Simulation summary

r2SCAN+SOC run on Mg2PbSnSe4 (space group Pmm2), neutral Se vacancy (site 2 of 4), 32-atom cell, from the pure elements (remark: doubtful: it includes the strain energy of another functional's geometry) finished: formation energy = 2.49 eV